Computed values

Ca$_{2}$HgO$_{3}$ (R$\bar{3}$m), constrained to the Cd$_{2}$HgO$_{3}$ lattice; mBEEF; theoretical band gap: 2.79 eV
Hg$_{2}$MgZn$_{3}$S$_{4}$Se$_{2}$ (Pm); HSE06; theoretical band gap: 1.14 eV
CaSr$_{2}$As$_{2}$ (P$\bar{3}$m1); PET-MAD-S 1.6 (machine-learned potential) (remark: without LO-TO splitting); top zone-centre optical mode: 176 cm-1
Ga$_{2}$TaNbO$_{8}$ (Cm); AM05 (remark: doubtful); hole effective mass (harmonic mean over directions): 2.558 m_e
HfNi$_{6}$Sn (P4/mmm); r2SCAN+SOC; average volume per atom: 12.5 Å³ per atom
Nb$_{3}$Co$_{2}$Cu (P$\bar{3}$m1); PET-OMat-S (machine-learned potential) (remark: without LO-TO splitting); top zone-centre optical mode: 249 cm-1
LaZnAsN (R3m); r2SCAN; average volume per atom: 20.8 Å³ per atom
NaIn$_{2}$GaI$_{4}$ (P2/m); TPSSh; theoretical smallest valence-to-conduction band gap at the same k-point: 1.945 eV
PdNiGe (P4/nmm), -1% strain applied along the [001] axis; PBEsol; ρ$_{0λ}$ along c: 29.56 10⁻¹⁶ Ω m²; elastic strain energy: 0.895 meV atom⁻¹; axial stress under uniaxial loading (tensile positive): -2.219 GPa
Pd$_{3}$In (Pm$\bar{3}$m); optB88-vdW; D(E) averaged from about 0.2 eV below to about 0.2 eV above E$_{F}$: 0.846 states/eV per atom; Fermi-surface average of v$_{F}$: 3.382 10⁵ m/s
HfRuTi$_{2}$N$_{2}$ (Pm); PET-MAD-S 1.6 (machine-learned potential) (remark: without LO-TO splitting); top zone-centre optical mode: 592 cm-1
SrCa$_{2}$NSb (P4/mmm); r2SCAN; average volume per atom: 24.7 Å³ per atom
sodium tetrafluoroaurate(III) (NaAuF$_{4}$) (C2/m); r2SCAN; ε$_{s}$: 4.1
Ca3InAsO3 (P63/mmc); LDA; average volume per atom: 21.5 Å³ per atom
ZrS2 (R-3m), -1% biaxial strain in the (0001) plane; HSE06+D3(BJ); theoretical band gap: 1.39 eV [experiment: unstrained ZrS2 (P-3m1): band gap 1.82 eV]
Ge$_{2}$SSe$_{3}$ (Pm); r2SCAN+D3(BJ) (remark: doubtful: the gap is so narrow that the bands may be crossed or inverted); theoretical band gap: 0.10 eV